* film of InGaO$_{3}$(0001) on SiS$_{2}$(100): r2SCAN+rVV10 interface separation energy 0.133 J/m^2, shortest interatomic distance across the interface 3.04 Å, interface dipole barrier 0.166 eV
* film of TiW(110) [bcc (110)] on ScNiBi(110): r2SCAN+rVV10 (remark: this method failed a lab check: work of separation) interface separation energy 3.51 J/m^2
* film of La$_{2}$BiO$_{2}$(101) on TiN(100): r2SCAN+rVV10 interface separation energy 0.814 J/m^2, shortest interatomic distance across the interface 1.90 Å, contact potential difference Φ(film) − Φ(substrate) -0.755 eV
* Fm-3m TiN(100) on F-43m BN(110): r2SCAN+rVV10 (remark: this method failed a lab check: work of separation) interface separation energy 0.628 J/m^2
* film of MgAu(110) on LaCd(110): r2SCAN+rVV10 interface separation energy 1.79 J/m^2, shortest interatomic distance across the interface 2.96 Å, contact potential difference Φ(film) − Φ(substrate) 0.848 eV
* film of Ba$_{4}$As$_{2}$O(001) on AlInN$_{2}$(110) [wurtzite (10-10)], fit 3: r2SCAN+rVV10 interface separation energy 1.81 J/m^2, shortest interatomic distance across the interface 2.50 Å, interface dipole barrier -1.42 eV
* film of Ar(110) on t-HfO$_{2}$(100), fit 3: r2SCAN+rVV10 interface separation energy 0.187 J/m^2, shortest interatomic distance across the interface 3.00 Å, interface dipole barrier -0.924 eV
* Pm-3n V3Sn(100) on P6/mmm YGa2(0001), fit 2: r2SCAN+rVV10 interface separation energy 2.89 J/m^2, shortest interatomic distance across the interface 2.52 Å, contact potential difference Φ(film) − Φ(substrate) -0.602 eV
* film of TlAgTe(100) on cubic C(100): r2SCAN+rVV10 interface separation energy 0.796 J/m^2, shortest interatomic distance across the interface 2.28 Å, interface dipole barrier -1.59 eV
* film of tetragonal YSi$_{2}$(001) on MoP(0001): r2SCAN+rVV10 interface separation energy 4.56 J/m^2, shortest interatomic distance across the interface 2.37 Å, contact potential difference Φ(film) − Φ(substrate) 0.302 eV
* film of Pd$_{2}$B(101) on InN(10$\bar{1}$0): r2SCAN+rVV10 (remark: this method failed a lab check: work of separation) interface separation energy 2.28 J/m^2
* film of Nb$_{3}$Au(110) on SrAl$_{4}$O$_{7}$(001): r2SCAN+rVV10 (remark: this method failed a lab check: work of separation) interface separation energy 1.96 J/m^2